Computed values

When Al2Ga5As4Sb3 (R3m) (ε_biax = -0.5% in the (10-10) plane) is calculated with DFT-r2SCAN, the ΔE vs. the undeformed cell is 0.508 meV/atom and the ⟨σ_∥⟩ (tension positive) is -0.667 GPa. We ran DFT-PBEsol on L10 CuAu (P4/mmm) (-2.4% uniaxial deformation along [001], cell otherwise fixed) (remark: doubtful: the k-mesh, or the interpolation on it, may be too coarse) and found that its ΔE vs. the undeformed cell is 5.682 meV/atom and its σ_uniaxial (tensile > 0) is -4.940 GPa. We ran GFN1-xTB (tight binding) on Al3P2As (P3m1) (+1.5% uniaxial deformation along [1-100], cell otherwise fixed) and found that its ΔE vs. the undeformed cell is 1.798 meV/atom and its σ_uniaxial (tensile > 0) is 1.764 GPa. When chalcopyrite BeGeN2 (ε_biax = +1.6% in the (001) plane) is calculated with DFT-r2SCAN, the ΔE vs. the undeformed cell is 4.882 meV/atom and the ⟨σ_∥⟩ (tension positive) is 5.455 GPa.